- aqueous Cd–Se oxidation reaction between Br₂ and the Cd(OH)(H₂O)₂–SeH molecular cluster model of CdSe, 3 additional explicit water molecules, 1 M etchant, stepwise oxidation: r2SCAN-D4/SMD//B3LYP-D4 (remark: this method missed its lab check; a structure keeps a stray imaginary mode; includes the metal's uptake of water; the metal may hold too few waters) Gibbs energy of I1 relative to the free reactants, with the bond whole and no new non-water group on the metal, at 25 °C -75.6 kJ mol⁻¹
- β-Si₃N₄(101̄0) surface without terminating groups, etch step CCl4(g) → CCl3 (near the surface, with no covalent bond to it) + Cl (on 1 Si), with the surface's N-Si and N-Si parted (CCl4 breaking its C-Cl bond), computational cell spanning 1.32 nm² in the surface plane: r2SCAN+rVV10 (remark: a lower product lies off this path) ZPE(product) − ZPE(separated reactants) -0.01 eV
- N-on-O substitution close to the Al₂O₃/Al₀.₂₅Ga₀.₇₅N(0001) heterointerface, in a-Al₂O₃, 0.7 Å from interface 1 with the Ga face (0001) of Al₀.₂₅Ga₀.₇₅N, bonded to 2 Al and 1 Ga: HSE (remark: one site in one model) net magnetic moment (spin only) in charge state -1 0.00 Bohr magnetons, distance from the N atom to its nearest bonded neighbor, Al, in the -1 charge state 1.782 Å, IAO charge on the nitrogen atom (q = -1) -1.08 e
- amorphous InGaZnO₄ slab bearing 6.9 OH per square nanometer of surface, band of the W-O stretch of O bonded to Ga and W (mixed with the Ga-O stretch of O bonded to Ga and W; one mode per cell) at the reacting site after the step O-WF5* + H2O → O-WF4(OH)* + HF (earlier: WF6 binds at O-H and loses F as HF), cell covering 1.2 square nanometres: GGA-PBEsol (remark: not checked against measurements; one small patch, and a learned potential made the glass; the product may have lower forms; rough, from few k-points) IIR per cell (in-plane, x + y) 380 km/mol
- Be atom occupying an W site in amorphous W₆₄B₂₀N₁₆, average over sites: PBEsol on r2SCAN geometries (remark: not checked against measurements; a learned potential made the glass; sites were chosen for an easy hop of the host's atom) binding energy to a neighboring W vacancy (positive = attractive) -0.04 eV, ΔE‡ for the hop into a neighboring W vacancy 0.14 eV, ΔQ relative to W self-diffusion (ΔEm − Eb, vacancy mechanism, Eb > 0 for attraction) -0.56 eV
- Ta substituting for Cu at the Σ5 (310)[001] symmetric tilt grain boundary in fcc Cu, one Ta atom per 0.20 nm² of boundary, pulled along its normal at 0 K with the lateral lattice held, 40-site bicrystal 3.6 Å across at its narrowest with boundaries 12 Å apart, strain counted from the clean bicrystal's length: r²SCAN d_Cu–Cu, most-stretched bond, at 0% strain 2.56 Å, max. cavity radius r_max (to nearest nucleus, ε = 0%) 2.0 Å
- gaseous nitrosyl fluoride (FNO), N atom (bonded to O and F), isolated gas-phase molecule: CCSD(T) with a fixed core hole on r2SCAN+rVV10 geometries (remark: less sure, as its T1 diagnostic is high) XPS chemical shift of N 1s vs. N bonded to 3 H in NH₃(g) 7.66 eV
- gaseous SO2Cl2, name: sulfuryl chloride: G0W0@ωB97X-D3(BJ)//ωB97X-D3(BJ) electron binding energy of occupied level 7, numbered downward from the highest with degenerate levels taken together 14.5 eV, electron binding energy of occupied level 8, numbered downward from the highest with degenerate levels taken together 17.2 eV, electron binding energy of occupied level 9, numbered downward from the highest with degenerate levels taken together 18.0 eV, electron binding energy of occupied level 10, numbered downward from the highest with degenerate levels taken together 18.6 eV
- diamond cubic Si (No. 227), (Niᵢ + Se_Si) complex, charge +1, spin 1/2, about Cs symmetry, nucleus: Ni with 5 Si at 2.31 to 2.41 Å and 1 Se at 2.43 Å, part of the defect, 4.6 Å from the atom with the most spin: HSE (remark: not checked against measurements; probably depends on the cell's size) CQ(⁶¹Ni) -7.47 MHz, η 0.01
- bimolecular oxidative-addition reaction between CoH(PF₃)₃(g) and SiH₂Cl₂(g) producing CoH(SiH₂Cl)Cl(PF₃)₃(g): ωB97X-D3(BJ) Co Hirshfeld charge (first reactant) -0.18 e, internuclear distance of the reacting Si–Cl bond in the second reactant 2.04 Å, Mayer bond order of the reacting Si-Cl bond in the second reactant 1.18, Hirshfeld charge on Si in the second reactant 0.35 e
- gaseous CrCp(CO)(NO)⁻, doublet, anion of: carbonyl(cyclopentadienyl)(nitrosyl)chromium: ωB97X-D3(BJ) zero point energy (ZPE) 2.704 eV
- aqueous equilibrium [Ag(C2H4NO2)(H2O)3] + C2H4NO2⁻ ⇌ [Ag(C2H4NO2)2]⁻ + 3 H2O, ligand, in any protonation state: glycinate: r2SCAN-D4/SMD//B3LYP-D4 with no outer waters (remark: the same calculation in ωB97M-V/SMD missed its lab check; the method's mean absolute error on like measurements is 10.1 log units) log₁₀ K_bind (25 °C) 9.4
- PH₃ adsorbed on AlN(101̄0) with one NH₂ on each top Al and one H on each top N, undissociated, 1.08 molecules/nm²: rev-vdW-DF2//r2SCAN+rVV10 (remark: not checked against measurements) adsorption energy, defined as E(adsorbate/surface) − E(surface) − E(free adsorbate) -0.21 eV
- single Hf atom adsorbed on Rh(100): GGA-PBEsol (remark: the same calculation in r2SCAN+rVV10 missed its lab check on barriers) minimum activation energy for surface diffusion by hopping 1.013 eV, Ea (exchange mechanism, adatom with surface atom) 1.567 eV
- amorphous In-Ga-Zn oxide (In:Ga:Zn = 3:1:1), O atom (bonded to 2 In and 1 Zn; 3.55 Å from the defect) at interstitial H (charge +1; as a hydroxyl; nearest metals Ga at 2.4 Å, Zn at 2.4 Å, Zn at 2.7 Å, In at 3.0 Å and In at 3.2 Å): HSE06 on r2SCAN geometries (remark: such values missed their lab check; a learned potential made the glass; the sign means little, as η is near 1) ¹⁷O quadrupole coupling constant (C_Q) 5.01 MHz
- WO₃ (No. 14), Cd_W: r2SCAN with HSE06 band edges (remark: a charge may not be stable) zero-phonon line energy E_ZPL for capture of an electron by the defect with charge +1 1.76 eV, lattice reorganization energy λ (e⁻ capture, initial q = +1) 1.10 eV
- single Ge vacancy in the near-interface region of GeO₂ on (001)-oriented Ge, depth 3.5 Å in Ge (interface 1), site coordinated by 4 Ge: TASK (remark: one site in one model; not converged with the cell's size; the same calculation in HSE06 missed its lab check) thermodynamic charge-state transition energy (-2/-3) from the top of the germanium valence band 0.72 eV
- hydroxylated α-quartz SiO₂(0001) (9.7 geminal silanols/nm²), etch step (*O)Si(OH)3 + H2O(g) + H2O(g) → *OH + H2O(g) + Si(OH)4(g) (H2O breaking the last Si-O back bond, with a second H2O as the proton's relay; once the site has reacted with 1 H2O), computational cell spanning 1.44 nm² in the surface plane: HSE06-D3(BJ)//r2SCAN+rVV10 (remark: not checked against measurements) co-adsorption energy of the two reactant molecules (negative if bound) -1.28 eV
- gaseous Pt(OH)2, name: dihydroxoplatinum: binary-encounter-Bethe (BEB) theory on G0W0 levels//ωB97X-D3(BJ) (remark: not checked against measurements; a ground state's spin is unsure) total electron ionization (EI) cross-section maximum 10.8 Å², peak position of the electron-impact ionization cross section 83 eV
- gas-phase reaction Zr(OH)₃Cl + H₂O → Zr(OH)₄ + HCl: ωB97X-D3(BJ) reaction entropy change ΔS at 298 K and a pressure of 1 bar 11.0 J/(mol K), reaction zero-point energy change ΔE_ZPE -12.4 kJ mol⁻¹
- amorphous indium zinc oxide with an atomic In:Zn ratio of 2:1, In atom (bonded to 5 O; 3.55 Å from the defect) at interstitial H (charge +1; as a hydroxyl; nearest metals Zn at 2.4 Å, In at 2.8 Å, In at 2.8 Å, In at 2.9 Å and In at 3.2 Å): LAK on r2SCAN geometries (remark: such values missed their lab check, which had only other elements; a learned potential made the glass) ¹¹⁵In nuclear quadrupole coupling constant (C_Q) 110 MHz
- gas-phase reaction Si(CH₃)(OCH₃)₃ + CH₃OH → Si(OCH₃)₄ + CH₄: ωB97X-D3(BJ) entropy change from separated reactants to the transition state on the singlet potential energy surface at 298 K and 1 bar -195.0 J/(mol K), ZPE correction to the singlet barrier height measured from the isolated reactants -2.5 kJ mol⁻¹
- O₂* dissociation to 2 O* on Ir(100): optB88-vdW//rev-vdW-DF2 (remark: the same calculation in rev-vdW-DF2 missed its lab check; it probably has a faster way to split) forward activation barrier from the adsorbed reactant 0.06 eV, ETS − E(gas-phase reactant) -1.96 eV
- m-phase HfO₂(010) film between TiN(001) contacts, N atom (bonded to 4 Ti at 1.97 to 2.23 Å and 1 La at 2.36 Å; bonded to the added La; in the electrode's outer plane) at La on Ti's site (1.0 Å outside the electrode's outer plane) in a stack: r²SCAN (remark: one small model of the interface; the stack has a lower, rebuilt form; includes a wider rearrangement of the stack) Bader charge on N in the ground state -1.69 e